{"formula": "NaFeUN3", "sg": "P21/m", "xc": "DFT (r2SCAN)", "formation energy [eV/atom]": -0.79}
{"formula": "monoclinic La8Zn2Ga", "sg": "C2/m", "xc": "DFT (r2SCAN)", "formation energy [eV/atom]": -0.23}
{"formula": "monoclinic Tl2PuSe3", "sg": "P2_1/m", "xc": "r2SCAN+rVV10", "formation energy [eV/atom]": -1.04}
{"formula": "orthorhombic Au2Zn3", "sg": "Fdd2", "xc": "DFT (r2SCAN)", "formation energy [eV/atom]": -0.17}
{"formula": "rhombohedral NaLi2UCl6", "sg": "R3", "xc": "r2SCAN+U", "formation energy [eV/atom]": -2.12}
{"formula": "ReB2-type manganese diboride", "sg": "P6_3/mmc", "xc": "DFT (r2SCAN)", "formation energy [eV/atom]": -0.23, "lab value": "MnB2 (P6/mmm): formation enthalpy = -94.14 kJ/mol (298 K)"}
{"formula": "cubic Sc6Sn2B", "sg": "Fm-3m", "xc": "DFT (r2SCAN)", "formation energy [eV/atom]": -0.59}
{"formula": "orthorhombic Mg6IrIn2", "sg": "Immm", "xc": "DFT (r2SCAN)", "formation energy [eV/atom]": -0.13}